First-principles data

formula	space group	system	functional	result
Si	Fd-3m	interstitial Cu at the perfect 60° dislocation, Burgers vector 1/2⟨110⟩, line along ⟨110⟩, glide plane (111), core structure: glide set, with a 5/7 ring and its core atoms paired along the line, one defect per 15.4 Å of line	r²SCAN	nearest-neighbor distance of Cu at the dislocation core, charge state +1 2.35 angstrom; net atomic charge of Cu at the dislocation core from Löwdin population analysis, charge state +1 0.79 e; separation between the most favourable binding site and the centre of the dislocation core in charge state +1 1.5 angstrom; ΔV/V (Voronoi) of its most favorable site in the clean core (q = +1) 3.6 %
GaAs	F-43m	Cu on Ga's site at the As core of the 90° Shockley partial, Burgers vector 1/6⟨112⟩, line along ⟨110⟩, glide plane (111), core structure: glide set, with the double-period reconstruction, one defect per 16.0 Å of line	r²SCAN	nearest-neighbour distance of Cu in the bulk, charge state -2 2.35 angstrom; Löwdin charge of Cu in the bulk, charge state -2 0.74 e